Simulation summary

hafnium monosilicide (Pnma), 0.2 atomic percent excess silicon by RPBE + transition-state theory with r2SCAN vibrations (remark: the same calculation in r2SCAN missed its lab check on diffusion in compounds; a lower path may exist) -> activation energy for net-transport (non-tracer) diffusion of Hf along the c axis at 300 °C 3.30 eV, lg D of Hf parallel to c at 100 °C, mass-transport diffusivity rather than tracer diffusivity, D in cm² s⁻¹ -49.6, lg D of Hf parallel to c at 300 °C, mass-transport diffusivity rather than tracer diffusivity, D in cm² s⁻¹ -34.1, lg D of Hf parallel to c at 400 °C, mass-transport diffusivity rather than tracer diffusivity, D in cm² s⁻¹ -29.8